DFT results

Formula, System, Method, Remark, Result
fcc Ir(111) / one sheet of h-BN / fcc Ir(111) junction, "listed from the bottom up, matched at 13:16:13 surface cells, strained by up to 1.2%, each crystal's close-packed rows turned from the last one's by 14° then 14°, the two leads twinned, taking the sheet's zigzag rows", r²SCAN+rVV10, the same calculation in r2SCAN missed its lab check; an idealized interface, work of adhesion (between the lower Ir and the h-BN) 0.63 J/m²
"face-centred cubic Al(111) contact with a 7-atomic-layer rocksalt-structure TaN(111) interlayer, N-terminated", "bottom layer first, near-coincidence cell with 16, 13 and 16 surface unit cells, strain no more than 0.5%, twist angles between neighbouring crystals' close-packed directions θ_1 = 14°, θ_2 = 14°, parallel lead orientations (no twin)", DFT (PBEsol), the same calculation in r2SCAN missed its lab check; an idealized interface; a layer is distorted or partly rebuilt; this functional has a lower form; counted to the lower form of the bare face, work of adhesion (between the lower Al and the TaN) 1.68 J/m²